{"compound": "monoclinic ZnAs2", "system": "neutral missing Zn atom (VZn), in the zinc-rich limit, 4e position at fractional coordinates 0.08, 0.25, 0.39", "method": "r2SCAN", "unrelaxed defect formation energy [eV]": 2.45, "change in total magnetic moment [μ_B]": 0.0}
{"compound": "triclinic AgNbS3", "space_group": "P-1", "method": "r2SCAN+rVV10", "energy cost of exfoliation per unit area (ΔE_exf) [meV Å⁻²]": 25.6, "E_exf per atom [meV per atom]": 58, "ionisation energy of the monolayer [eV]": 5.91, "E_vac − E_CBM (monolayer) [eV]": 5.68}
{"compound": "hexagonal Na3As", "space_group": "P63/mmc", "system": "As-site N (NAs), at the chemical potential limit most favorable to the defect", "method": "r2SCAN with HSE06 band edges", "remark": "further charges may be stable", "formation energy (charge +1, Fermi level at VBM) [eV]": 2.02, "formation energy (charge 0, Fermi level at VBM) [eV]": 2.29}
{"compound": "tetragonal KNaEuNbO5", "space_group": "P4/nmm", "system": "(1 0 1)-oriented surface, top layer a half-occupied layer of Na, then 2 O", "method": "r2SCAN", "theoretical Eg(surface) [eV]": 0.83}
{"compound": "GaAl3N4", "space_group": "Cm", "system": "Al and Ga on each other's sites, charge: 0", "method": "r2SCAN", "energy required to interchange two atoms on nearby lattice sites [eV]": -0.04}
{"compound": "sulvanite Cu3NbTe4", "space_group": "P-43m", "system": "Te vacancy", "method": "r2SCAN+rVV10 with HSE06 band edges", "charge-state transition level (0/+1) referenced to the VBM [eV]": 0.71, "charge-state transition level (0/+1) under the CBM [eV]": 0.81, "charge-state transition level (−1/0) referenced to the VBM [eV]": 1.36, "charge-state transition level (−1/0) under the CBM [eV]": 0.16}
{"compound": "monoclinic MgB2O4", "space_group": "C2/c", "system": "(1 1 0)-oriented surface, top layer O, then B, from the bulk band edges", "method": "HSE06", "E_vac − E_VBM [eV]": 8.69}
{"compound": "orthorhombic SrMg2O3", "space_group": "Immm", "system": "(0 1 1)-oriented surface, top layer a half-occupied layer of Sr, then O, from the bulk band edges", "method": "r2SCAN", "electron affinity (EA) [eV]": -0.41}